Calculated properties

With r2SCAN, we obtain for SrAg2Te2 in P-3m1 a heat of formation of -0.87 eV atom⁻¹. With LDA, we obtain for YHfPt4Ge2 in P-6m2 a heat of formation of -0.96 eV atom⁻¹. Calculations on magnesium metaphosphate (MgP<sub>2</sub>O<sub>6</sub>) in P-31m, #162 with HSE06 yield a heat of formation of -2.31 eV atom⁻¹. Calculations on aluminium monoxycarbide (Al<sub>2</sub>CO) in R-3m, #166 with PBEsol yield a heat of formation of -1.32 eV atom⁻¹. With PBEsol, we obtain for Ti2NbTa3N6 in R3 a heat of formation of -1.30 eV atom⁻¹. With PBEsol, we obtain for ScZnGaIn in Pmmm, #47 a heat of formation of -0.42 eV atom⁻¹. Calculations on TiWZn<sub>4</sub> in F-43m, #216 with HSE06 yield a heat of formation of 0.02 eV atom⁻¹. With PBEsol, we obtain for CaZn2GaAl in Imm2 a heat of formation of -0.34 eV atom⁻¹.